cubic Na₃ScF₆ [No. 206]
functional: r2SCAN+rVV10
volumetric mass density: 2.79 g/cc
formation energy with respect to competing phases: 10 meV atom⁻¹
atomisation energy per atom: 4.83 eV atom⁻¹
lab value: Na3ScF6 (β, P21/c): density = 2.87 g/cm³ (X-ray density, X-ray diffraction)

trigonal B₆AsN₄ [No. 143]
functional: r²SCAN
volumetric mass density: 2.67 g/cc
formation energy with respect to competing phases: 101 meV atom⁻¹
atomisation energy per atom: 6.33 eV atom⁻¹
electronic density of states at the Fermi level N(E_F): 0.04 per eV per atom

monoclinic Ni₉Rh₂O₁₂ [No. 12]
functional: r2SCAN+U
volumetric mass density: 6.92 g/cc
formation energy with respect to competing phases: 59 meV atom⁻¹

LuAlO3 [P63/mmc]
functional: r²SCAN
volumetric mass density: 7.35 g/cc
formation energy with respect to competing phases: 83 meV atom⁻¹
atomisation energy per atom: 6.82 eV atom⁻¹
lab value: LuAlO3 (Pnma): density = 8.4 g/cm³ (298 K, Ce-activated)

P4O6 [P21/m]
functional: r2SCAN+rVV10
volumetric mass density: 2.46 g/cc
formation energy with respect to competing phases: 183 meV atom⁻¹
atomisation energy per atom: 4.75 eV atom⁻¹
lab value: density = 2.14 g/cm³, cohesive energy = 4393.7 kJ/mol (298 K)

rhombohedral Be₂₇PoS₂₆ [No. 160]
functional: r²SCAN
volumetric mass density: 2.64 g/cc
formation energy with respect to competing phases: 98 meV atom⁻¹
atomisation energy per atom: 4.44 eV atom⁻¹

K4Li3Tl2Ga3F18 [R-3m]
functional: r²SCAN
volumetric mass density: 4.78 g/cc
formation energy with respect to competing phases: 10 meV atom⁻¹
atomisation energy per atom: 4.16 eV atom⁻¹

monoclinic PbCu₁₂Cd₆Ge₅Te₂₄ [No. 5]
functional: HSEsol
volumetric mass density: 6.21 g/cc
formation energy with respect to competing phases: 13 meV atom⁻¹

TaRe2Rh3 [P2/c]
functional: r²SCAN
volumetric mass density: 16.41 g/cc
formation energy with respect to competing phases: 111 meV atom⁻¹
atomisation energy per atom: 6.90 eV atom⁻¹
electronic density of states at the Fermi level N(E_F): 0.54 per eV per atom

Ta7CuC8 [Fm-3m], no spin
functional: r²SCAN
volumetric mass density: 13.37 g/cc
atomisation energy per atom: 7.93 eV atom⁻¹
electronic density of states at the Fermi level N(E_F): 0.407 per eV per atom

TiBeGa [P63/mmc]
functional: r²SCAN
volumetric mass density: 5.31 g/cc
formation energy with respect to competing phases: 6 meV atom⁻¹
atomisation energy per atom: 4.19 eV atom⁻¹
electronic density of states at the Fermi level N(E_F): 0.37 per eV per atom

Sr2Ho3Ir4Si10 [P4/mbm]
functional: r²SCAN
volumetric mass density: 8.14 g/cc
electronic density of states at the Fermi level N(E_F): 0.377 per eV per atom